Simulation summary

Task: estimate the HSE06 result for a C interstitial (C_i) in monoclinic O2Zr (charge -1, spin 1/2, about C1 symmetry, nucleus: Zr with 7 O at 2.05 to 2.34 Å and 1 C at 2.47 Å, 2.47 Å from the atom with the most spin) (remark: this charge is never the stable one; the isotropic part lacks core polarization).
Answer: ⁹¹Zr dipolar hyperfine term T (A∥ = a_iso + 2T) -4.70 MHz

Task: estimate the r2SCAN on HSE06 geometries result for Sb on Hf's site in HfZrO4 (space group Pc) (polar orthorhombic phase, Hf and Zr in alternate (001) planes, charge -2, spin 1/2, about C1 symmetry, nucleus: Zr with 7 O at 2.13 to 2.35 Å, with the most spin) (remark: hardly checked against measurements for such a metal; this charge is never the stable one; a lower, rearranged state exists; the orbital term is left out, and may be large; the isotropic part lacks core polarization; in a test radical the isotropic part was over 25% off the all-electron value).
Answer: ⁹¹Zr dipolar hyperfine term T (A∥ = a_iso + 2T) -7.33 MHz